Simulation summary

the Mg-Zr-Co compound MgZrCo (Cmcm, no. 63) was studied in r²SCAN (remark: With all its spins parallel, the crystal lies 15 meV per spin above this order in r2SCAN, which is far less than in the model. So its spins don't follow the model, and none of these values can be relied on), where its mean spins by Hirshfeld partitioning (Co) equals 0.88 μB.